Calculated properties

When Sb2As in P-3m1 is calculated with r2SCAN+rVV10, the ω_p,a is 10.64 eV, the plasma frequency for light polarized along b is 10.64 eV, the ω_p,c is 10.47 eV and the intraband plasma frequency maximised over crystal directions is 10.64 eV.
When rhombohedral Al2GaZn in R-3m is calculated with r2SCAN+rVV10, the ω_p,a is 9.40 eV, the plasma frequency for light polarized along b is 9.40 eV, the ω_p,c is 9.30 eV and the intraband plasma frequency maximised over crystal directions is 9.40 eV.
We ran r2SCAN+rVV10 on cubic SbS2 in Fd-3m and found that its ω_p,a is 3.40 eV, its plasma frequency for light polarized along b is 3.40 eV, its ω_p,c is 3.40 eV and its intraband plasma frequency maximised over crystal directions is 3.40 eV.
We ran DFT-r2SCAN on Cs2Ta3Ru2MoTe6 in Pm and found that its ω_p,a is 0.42 eV, its plasma frequency for light polarized along b is 1.49 eV, its ω_p,c is 0.28 eV and its ratio of the largest to the intermediate plasma frequency (r2SCAN) is 3.5.
We ran r2SCAN+rVV10 on rhombohedral InGeF6 in R-3 and found that its ω_p,a is 0.80 eV, its plasma frequency for light polarized along b is 0.80 eV, its ω_p,c is 0.88 eV and its intraband plasma frequency maximised over crystal directions is 0.88 eV.
We ran r2SCAN+rVV10 on cubic Ta2Ca2O6F in Fd-3m and found that its ω_p,a is 0.58 eV, its plasma frequency for light polarized along b is 0.58 eV, its ω_p,c is 0.58 eV and its intraband plasma frequency maximised over crystal directions is 0.58 eV.
When orthorhombic YGe3 in Cmcm is calculated with r2SCAN+rVV10, the ω_p,a is 5.82 eV, the plasma frequency for light polarized along b is 2.80 eV, the ω_p,c is 6.21 eV and the intraband plasma frequency maximised over crystal directions is 6.21 eV.
When rhombohedral Bi3Pb in R-3m is calculated with r2SCAN+rVV10, the ω_p,a is 10.05 eV, the plasma frequency for light polarized along b is 10.05 eV, the ω_p,c is 10.14 eV and the intraband plasma frequency maximised over crystal directions is 10.14 eV.
When tetragonal In3TlF6 in P4/mmm is calculated with r2SCAN+rVV10, the ω_p,a is 2.63 eV, the plasma frequency for light polarized along b is 2.63 eV, the ω_p,c is 1.18 eV and the intraband plasma frequency maximised over crystal directions is 2.63 eV.
We ran r2SCAN+rVV10 on orthorhombic GaYH2 in Cmcm and found that its ω_p,a is 6.22 eV, its plasma frequency for light polarized along b is 3.02 eV, its ω_p,c is 3.57 eV and its intraband plasma frequency maximised over crystal directions is 6.22 eV.
When rhombohedral BiSiSe2 in R-3m is calculated with r2SCAN+rVV10, the ω_p,a is 5.24 eV, the plasma frequency for light polarized along b is 5.24 eV, the ω_p,c is 4.23 eV and the intraband plasma frequency maximised over crystal directions is 5.24 eV.
When monoclinic WTiO4 in P21/c is calculated with r2SCAN+rVV10, the ω_p,a is 1.06 eV, the plasma frequency for light polarized along b is 1.54 eV, the ω_p,c is 1.65 eV and the intraband plasma frequency maximised over crystal directions is 1.67 eV.